First-principles data

Q: What does r²SCAN give for Ru (P6$_3$/mmc) (shear plane (0001), shear direction [1-100], remaining stresses zero)?
A: The strain normal to the shear plane at 17.5% shear strain is 2.5 %.

Task: estimate the rev-vdW-DF2 result for adsorbed O$_3$ on Ir(111) (remark: some starts fell apart, so it may be short-lived).
Answer: d$_{min}$(O–Ir), adsorbate O to surface Ir 1.96 angstrom and longest O-O bond length in the adsorbate 1.44 angstrom

Q: What does r2SCAN+rVV10 give for the reaction Hf-N + HF → Hf-F + H-N of one molecule with one Hf-N bond in Hf$_2$Si$_2$O$_5$N$_2$ in non-crystalline form (attack on Hf bonded to 5 O and 1 N, cleaving one typical 2.21 Å bond to N that carries 1 Si and 3 Hf, at 99°, 104° and 120° to that bond) (remark: this method missed its lab check on reaction energies; a learned potential made the glass; other bonds change too; the search is unsure in glasses with a metal; the molecule splits at another bond first; the attacked bond doesn't fully break)?
A: The E(product) − E(empty glass) − E(free molecule) is -0.72 eV.

Task: estimate the optB88-vdW//r2SCAN+rVV10 result for the reaction O-H* + AlMe2(OiPr) → O-AlMe2* + iPrOH (AlMe2(OiPr) = isopropoxodimethylaluminium) on amorphous SiO2 with 4.1 OH per nm² (1.45 nm² cell) (remark: not checked against measurements; one patch of a glass that a learned potential made; the slab has a lower form).
Answer: reaction energy from the separated reactants to the adsorbed products -2.00 eV, ΔE$_{rxn}$ (separated reactants → separated products) -1.08 eV and ΔE$_{des}$ (gaseous product) 0.93 eV

Q: What does HSE give for a Ti atom occupying a Si lattice site (Ti$_{\mathrm{Si}}$) in β-Si$_3$N$_4$ (charge -2, spin 1, about Cs symmetry, nucleus: Ti with 5 N at 1.96 to 2.67 Å, part of the defect and with the most spin) (remark: transition-metal guests' couplings missed their lab check; the orbital term is left out, and may be large)?
A: The titanium-47 axial hyperfine parameter b, defined by A∥ = a + 2b is 4.11 MHz.

Task: estimate the HSE result for Si on O's site in monoclinic HfO2 (P21/c) (on the 4e site with 3 Hf + 1 O neighbours at a mean 2.19 Å, with the pure elements as reservoirs) (remark: not checked against measurements).
Answer: energy of formation for net charge -3 with the electron chemical potential at the VBM 25.38 eV and energy of formation for net charge -4 with the electron chemical potential at the VBM 30.98 eV

Q: What does HSE give for a stack of monoclinic HfO2(010) between TiN(001) electrodes with 7.5 more O per nm² (IF2) (remark: one small model of the interface; this method failed its lab check)?
A: The metal/oxide electron barrier height is 2.23 eV.

Q: What does r2SCAN+rVV10 give for In_W defect in a free-standing 2H-WSe$_2$ monolayer (remark: a lower bound, as the guest's own compounds aren't counted; not checked against measurements)?
A: The E^f[D^0] at the W-rich limit, with solid In as the In reservoir is 3.81 eV and the E^f[D^0] at the Se-rich limit, with solid In as the In reservoir is 2.19 eV.